DFT results

[rigid-ion Morse (force field)] MgZnSn2O6 (R3): modulus of rigidity (Hill average) = 64.36 GPa, Hill-averaged Young's modulus = 168.8 GPa, elastic tensor component C11 = 288.3 GPa, elastic tensor component C12 = 115.1 GPa, elastic tensor component C13 = 81.45 GPa, elastic tensor component C33 = 228.0 GPa